DFT results

When 6H-SiC(000-1) contacted by Y2C is calculated with r²SCAN with HSE06 band edges (remark: this method failed its lab check), the Schottky barrier to the conduction band is 2.26 eV and the Schottky barrier to the valence band is 0.65 eV.